* elementary step SiHN(C(CH3)(NCH3))(CH3)* → SiH* + Me-amd* over Si-terminated RhSi(011) (structure type MnP, b < a < c setting), Me-amd: N,N'-dimethylacetamidinate: rev-vdW-DF2 (remark: the saddle has no imaginary mode on a rigid slab) TS N···Si distance (bond cleavage) 2.11 angstrom, net Bader charge of the adsorbate at the transition state -0.08 e, ZPE difference between transition state and initial state -0.04 eV
* polar Pca2₁ phase of Hf0.5Zr0.5O2 with 3.12 cat.% Ga and F on 1.56% of anion sites, unstressed, disorder represented by a single Zr16Hf15GaO63F quasirandom cell: r²SCAN+rVV10 (remark: not checked against measurements) unit-cell edge length a 5.254 angstrom, b lattice parameter 5.035 angstrom, c-axis lattice constant 5.061 angstrom
* a-InGaZnO (In:Ga:Zn = 1:4:1), O atom (bonded to 2 Ga and 1 Zn; 2.64 Å from the defect) at an O vacancy (charge +2; the missing O was bonded to 3 Ga; nearest metals Ga at 2.0 Å, Ga at 2.1 Å, Ga at 2.2 Å, Ga at 2.9 Å and Ga at 3.5 Å): r2SCAN (remark: not checked against measurements; a learned potential made the glass; includes a lasting rearrangement of the glass; without the cell's charged background, about 0.2 eV higher per unit of positive charge; with the core hole its sign may differ) O 1s XPS binding energy shift (initial-state approximation) referenced to the mean of all O sites in the defect-free film -0.13 eV, O 1s BE shift (initial state only, same atom, defective minus pristine) 0.53 eV
* gas-phase dissociative electron attachment e⁻ + AsCl2(SMe) → AsCl2⁻ + SMe: r²SCAN-D4//ωB97X-D3(BJ) (remark: not checked against measurements; a ground state's spin is unsure) thermodynamic energy threshold E_thr at 0 K 0.81 eV